monoclinic PdTl<sub>2</sub>As<sub>4</sub>Se<sub>6</sub>S<sub>2</sub> (100) (space group C2/m, #12) / r2SCAN+rVV10 (remark: perhaps lowered by a distortion) / specific surface energy 0.19 J/m^2
cubic Rb<sub>3</sub>Po<sub>4</sub>O<sub>12</sub> (space group Im-3m, #229) / r2SCAN with the coupling to phonons / γ (r2SCAN) 8.79 mJ/(mol K²)
triclinic As<sub>2</sub>Cl<sub>5</sub> (space group P-1, #2) / DD-RSH-CAM with spin-orbit coupling / computed difference between the lowest direct and fundamental band gaps (E<sub>dir</sub> − E<sub>g</sub>) in DD-RSH-CAM 0.02 eV
cubic TiFeTe (110) (space group F-43m, #216), no spin / r2SCAN+rVV10 / E<sub>vac</sub> − E<sub>VBM</sub> 3.90 eV
CuBe (space group Pm-3m) / r²SCAN / bulk modulus B<sub>0</sub> 156 GPa
orthorhombic Ru<sub>2</sub>YHoB<sub>4</sub> (space group Pmc2<sub>1</sub>, #26) / r2SCAN with the coupling to phonons / γ (r2SCAN) 27.97 mJ/(mol K²)
hexagonal Rh<sub>2</sub>NiLa<sub>3</sub>P<sub>3</sub> (space group P6<sub>3</sub>/mmc, #194) / r²SCAN / net spin moment 0.00 Bohr magnetons per atom
HfIr3H (space group P4/mmm) / r²SCAN / net spin moment 0.00 Bohr magnetons per atom